Simulation summary

* CuAl2-type titanium dinitride: DFT (PBE) net magnetization 0.00 μB per atom
* orthorhombic Ba-Mg-In compound BaMgIn (No. 62): DFT (PBE) cell volume per atom 33.8 Å3/atom
* MgB4N4 (P-3m1): DFT (PBE) enthalpy of formation -0.75 eV per atom
* RbRhF4 (I4/mcm): r2SCAN meta-GGA enthalpy of formation -2.26 eV per atom